Simulation summary

[Zn(CN)(H<sub>2</sub>O)<sub>5</sub>]⁺ in aqueous solution, octahedral, singlet, ligand bound by 1 C; ligand, in any protonation state: cyanide | ωB97M-V/SMD//B3LYP-D4 with no outer waters | Wiberg bond index between Zn and the ligand C atom: 0.31 | smallest Zn–O(water) Wiberg bond index (WBI): 0.08 | maximum zinc–water bond order (Wiberg): 0.10